BaCr3Mn4O12 in R-3 / PBE+U / volume: 10.9 Å³ per atom